DFT results

4H-SiC (P63mc), O on C's site next to Ti on Si's site, 4H polytype, charge +1, spin 1/2, on the hexagonal site of C and the quasi-cubic site of Si, about Cs symmetry, nucleus: Ti with 3 C at 2.00 to 2.14 Å and 1 O at 2.13 Å, part of the defect and with the most spin
functional: r2SCAN on HSE06 geometries
remark: transition-metal guests' couplings missed their lab check; much of the isotropic part may be the PAW potential's error; the orbital term is left out, and may be large; in a test radical the isotropic part was over 25% off the all-electron value
⁴⁷Ti isotropic hyperfine coupling constant: 19.3 MHz

beta-Si3N4 (P63/m), Si on N's site next to Ti on Si's site, charge 0, spin 1/2, on the N site with 3 Si at a mean 1.73 Å, about Cs symmetry, nucleus: Ti with 4 N at 2.15 to 2.52 Å and 1 Si at 2.32 Å, part of the defect and with the most spin
functional: PBEsol on HSE06 geometries
remark: transition-metal guests' couplings missed their lab check; much of the isotropic part may be the PAW potential's error; the orbital term is left out, and may be large
⁴⁷Ti isotropic hyperfine coupling constant: 30.9 MHz